Calculated properties

- LiAuIn2Te4 (space group I-42m): r²SCAN+rVV10 shifted to the HSE06 gap theoretical absorption onset energy minus bandgap 0.07 eV, threshold energy for direct absorption of 10 per micrometer 1.98 eV, direct optical absorption coefficient α at λ = 589 nm 15 per μm, ideal solar cell efficiency η (thickness L = 0.5 μm, direct absorption) 29.2 %
- LaMnAl11 (space group C2/m): DFT-r2SCAN ⟨q$_{Bader}$⟩(La) 1.29 e, ⟨q$_{Bader}$⟩(Mn) -1.09 e, ⟨q$_{Bader}$⟩(Al) -0.02 e
- La$_{2}$PdZn$_{3}$Al$_{4}$ (space group No. 115): DFT-r2SCAN Drude plasma frequency 4.37 eV, √⟨v_F²⟩ 6.01 ×10⁵ m/s, electrical resistivity times electron MFP 16.6 ×10⁻¹⁶ Ω m², ω$_{p}$,min 3.95 eV, ħω_p (max) 4.56 eV, resistivity × MFP along the best axis 15.4 ×10⁻¹⁶ Ω m²
- Ag3 Br6 I2 Os1 (space group C2/m): r²SCAN+rVV10 Os spin moment magnitude (with SOC) 1.13 μB